First-principles data

Crystal & Space group & System & Functional & Computed band gap [eV] & measured \\
\hline
Au10InSn & C2/m & - & r²SCAN+SOC & 0.00 & - \\
GaInPSb & R3m & [0001] axis strained uniaxially by +3.6% & hybrid DFT (HSE06) & 0.00 & - \\
CaO2Zn & P-4m2 & - & r²SCANh & 2.55 & - \\
InGaAl4P2As4 & Cm & - & hybrid DFT (HSE06) & 2.20 & - \\
HInS & P-6m2 & - & hybrid DFT (HSE06) & 0.00 & - \\
Li2LuSe4Y & P2/m & at the lattice parameters of Li2LaYSe4 & hybrid DFT (HSE06) & 2.63 & - \\
AlAu2Y2 & Cmmm & - & hybrid DFT (HSE06) & 0.00 & - \\
tetragonal BaTiO3 & P4mm & - & rSCAN & 2.33 & band gap 3.3 eV (tetragonal) \\